First-principles data

| Compound | System | Theory | Effective CN of O | Mean O bond length [Å] |
|---|---|---|---|---|
| polar orthorhombic (Pca21) Hf$_{0.5}$Zr$_{0.5}$O$_2$ with Ce on 6.25% of the cation sites | epitaxially strained to the (001) plane of the polar phase at +3% biaxial strain, in its own lowest-energy orientation, single Hf$_{15}$Zr$_{15}$Ce$_2$O$_{64}$ SQS | r2SCAN+rVV10 | 3.3 | 2.154 |
| antipolar orthorhombic (Pbca) Hf0.5Zr0.5O2 with Al on 12.5% of the cation sites and compensating vacancies on 3.12% of the O sites | clamped to the polar phase's (001) plane at +2% biaxial strain, in its own lowest orientation, one quasi-random Hf14Zr14Al4O62 cell | r2SCAN+rVV10 | 3.2 | 2.108 |